Calculated properties

Formula  Space group  Method  ΔH<sub>f</sub> [eV/atom]
IrOs<sub>3</sub>Zr<sub>2</sub>  No. 194  DFT (PBE)  -0.48